| compound | symmetry | case | method | result | lab value |
|---|---|---|---|---|---|
| MnFeNi2 | P4/mmm | - | r2SCAN meta-GGA | formation energy -0.14 eV/atom | - |
| ellisite (Tl3AsS3) | R3m | - | HSE06 hybrid DFT | calculated least direct gap 1.75 eV | - |
| In2BaCl6 | P-6c2 | - | r2SCAN meta-GGA | formation energy -1.74 eV/atom | - |
| MoLi4O5 | P-1 | - | r2SCAN meta-GGA | shear modulus 57 GPa; Young's modulus 141 GPa | - |
| Lu3GdO6 | R3 | - | DFT (PBE) | magnetic moment 0.70 μB/atom | - |
| marokite (Mn2CaO4) | - | - | r2SCAN+U | density 4.64 g/cm³ | density 4.64 g/cm³ (marokite, single crystal) |
| Li9BN4 | C2/m | - | HSE06 hybrid DFT | formation energy -0.55 eV/atom | - |
| copper difluoride | Pca21 | - | r2SCAN+rVV10 | density 4.98 g/cm³; energy above competing phases 20 meV/atom; cohesive energy 3.80 eV/atom | CuF2 (P21/c): density 4.85 g/cm³, cohesive energy 3.55 eV per atom (heats of formation) |
| KPaOF4 | C2/m | - | r2SCAN+rVV10 | density 5.14 g/cm³; energy above competing phases 52 meV/atom; cohesive energy 5.82 eV/atom | - |
| Cd(OH)Cl·4H2O | P1 | compare: mixture | PBE against the same mixture | energy in PBE above the mixture of its competing phases 27 meV per atom | - |
| FeTe | I-4m2 | u: 7.0, double counting: following, kelvin: 600 | PBEsol+DMFT at 600 K with U = 7 eV, paramagnetic | paramagnet's gap by DMFT 1.6 eV; paramagnet's largest lasting local moment along one axis by DMFT 3.8 μB; largest instantaneous local moment along one axis by DMFT 3.82 μB | - |
| SnZnLa | P-6m2 | - | r2SCAN meta-GGA | density 6.76 g/cm³; cohesive energy 3.61 eV/atom; states at Fermi level 0.56 per eV per atom | - |
| V2NbNaO6 | C2/m | - | r2SCAN+U | volume 12.0 Å³/atom | - |
| Si2O7S | C2 | - | HSE06 hybrid DFT | formation energy -2.21 eV/atom | - |
| YAg2Te2I | R3m | - | r2SCAN meta-GGA | magnetic moment 0.00 μB/atom | - |
| Zn2Au2K | P-3m1 | - | r2SCAN meta-GGA | magnetic moment 0.00 μB/atom | - |
| Li7Si3 | C2/m | - | DFT (PBE) | formation energy -0.27 eV/atom | - |
| C14 Cr2Ti | - | - | PBEsol+DMFT at 600 K | magnetic ions' share of the states at the poorer edge of the gap by DMFT, taken as 0 if there is no gap or a wide band sets it 0.0 % | - |
| CoPO4 | P3121 | - | r2SCAN+U | density 3.15 g/cm³; energy above competing phases 56 meV/atom | - |
| Ni9Fe3Na2As7 | P-6 | - | r2SCAN meta-GGA | magnetic moment 0.00 μB/atom | - |
| ilmenite nickel titanium trioxide | - | - | r2SCAN+U | density 5.07 g/cm³; energy above competing phases -7 meV/atom | density 5 g/cm³ (hexagonal, 298 K) |
| SnBaLi2Se4 | I-42m | - | r2SCAN+rVV10 | formation energy -1.36 eV/atom | - |
| NbAl7 | P4/mmm | - | r2SCAN meta-GGA | volume 15.9 Å³/atom | - |
| Tl2P2S6 | Immm | - | r2SCAN+rVV10 | shear modulus 12 GPa; Young's modulus 31 GPa | - |